Calculated properties

PBEsol predicts that AuPd2In3 (space group P4/mmm) has a mean density of states in a window of roughly ±0.2 eV centred on E<sub>F</sub> of 0.307 states/eV per atom, a ħω_p (directional average) of 6.915 eV, a free-carrier plasma energy in the ab plane of 7.228 eV, an intraband plasma frequency ω<sub>p</sub> (E ∥ c) of 6.243 eV, a ⟨ρλ⟩ (orientational average) of 11.60 10⁻¹⁶ Ω m² and an ab-plane ρ × λ of 10.87 10⁻¹⁶ Ω m².

r2SCAN predicts that hexagonal SrMgAl<sub>4</sub> (space group P6/mmm) (on the lattice of SrMgGa4) has a mean density of states in a window of roughly ±0.2 eV centred on E<sub>F</sub> of 0.433 states/eV per atom, a ħω_p (directional average) of 6.293 eV, a free-carrier plasma energy in the ab plane of 6.985 eV, an intraband plasma frequency ω<sub>p</sub> (E ∥ c) of 4.609 eV, a ⟨ρλ⟩ (orientational average) of 11.43 10⁻¹⁶ Ω m² and an ab-plane ρ × λ of 9.698 10⁻¹⁶ Ω m².

HISS+SOC predicts that rhombohedral Nb<sub>2</sub>WB<sub>6</sub> (space group R-3m) has a mean density of states in a window of roughly ±0.2 eV centred on E<sub>F</sub> of 0.314 states/eV per atom.

SOGGA gives monoclinic Sn<sub>5</sub>GeSi<sub>3</sub>C (space group Cm) a mean density of states in a window of roughly ±0.2 eV centred on E<sub>F</sub> of 0.069 states/eV per atom.

LDA predicts that monoclinic WPt<sub>2</sub>Ni<sub>2</sub> (space group C2/m) has a mean density of states in a window of roughly ±0.2 eV centred on E<sub>F</sub> of 0.776 states/eV per atom.

HSE06 predicts that tetragonal VAg (space group P4/nmm) (at 16 GPa) has a mean density of states in a window of roughly ±0.2 eV centred on E<sub>F</sub> of 0.596 states/eV per atom and a mean Fermi velocity ⟨v<sub>F</sub>⟩ of 4.631 10⁵ m/s.

HSE06 predicts that La2Cu2GeAl (space group P-6m2) (on the lattice of La2Cu2GeSn) has a mean density of states in a window of roughly ±0.2 eV centred on E<sub>F</sub> of 0.604 states/eV per atom.

WC gives InGeSb2 (space group R-3m) a mean density of states in a window of roughly ±0.2 eV centred on E<sub>F</sub> of 0.529 states/eV per atom and a mean Fermi velocity ⟨v<sub>F</sub>⟩ of 9.770 10⁵ m/s.

HSE06 predicts that rhombohedral LuTiN<sub>2</sub> (space group R-3m) has a mean density of states in a window of roughly ±0.2 eV centred on E<sub>F</sub> of 0.256 states/eV per atom and a mean Fermi velocity ⟨v<sub>F</sub>⟩ of 7.120 10⁵ m/s.

BLYP predicts that In4AlPSb4 (space group R3m) has a mean density of states in a window of roughly ±0.2 eV centred on E<sub>F</sub> of 0.040 states/eV per atom.

MS-PBEl predicts that hexagonal NbAu<sub>2</sub> (space group P6/mmm) (at 12 GPa) has a mean density of states in a window of roughly ±0.2 eV centred on E<sub>F</sub> of 0.283 states/eV per atom and a mean Fermi velocity ⟨v<sub>F</sub>⟩ of 7.078 10⁵ m/s.

PBEsol predicts that tetragonal LaRu<sub>2</sub>BGe<sub>2</sub> (space group P4/mmm) (remark: doubtful: the average over energy may be far from the value at the Fermi level itself, and can even change the other way) has a mean density of states in a window of roughly ±0.2 eV centred on E<sub>F</sub> of 0.486 states/eV per atom.

optB88-vdW+U predicts that corundum vanadium sesquioxide (space group R-3c) has a mean density of states in a window of roughly ±0.2 eV centred on E<sub>F</sub> of 0.139 states/eV per atom, a spin polarisation in the vicinity of the Fermi level of 100 % and a largest atomic spin magnetic moment of 1.922 Bohr magnetons. When it is measured, the ordered moment is 1.2 μB (for V).

LDA predicts that trigonal CaNi<sub>2</sub>InZn<sub>2</sub> (space group P-3m1) has a mean density of states in a window of roughly ±0.2 eV centred on E<sub>F</sub> of 0.423 states/eV per atom, a VRH shear modulus G of 39.88 GPa, an isotropic Young's modulus in the Voigt–Reuss–Hill (VRH) scheme of 102.8 GPa, an elastic stiffness coefficient c<sub>11</sub> of 185.1 GPa, an elastic stiffness coefficient c<sub>12</sub> of 75.35 GPa and an elastic stiffness coefficient c<sub>13</sub> of 53.28 GPa.

LDA predicts that tetragonal BeCdSn<sub>2</sub>Bi<sub>4</sub> (space group I-4) has a mean density of states in a window of roughly ±0.2 eV centred on E<sub>F</sub> of 0.120 states/eV per atom.

vdW-DF-cx gives monoclinic YScAu<sub>4</sub> (space group C2/m) a mean density of states in a window of roughly ±0.2 eV centred on E<sub>F</sub> of 0.362 states/eV per atom.